AlGaInO6Sc [Cm, monoclinic] by r²SCAN (remark: doubtful: it includes the strain energy of another functional's geometry) => enthalpy of mixing ΔH_mix from the Cm end members InGaAl2O6 and InGaSc2O6 -57.51 meV per atom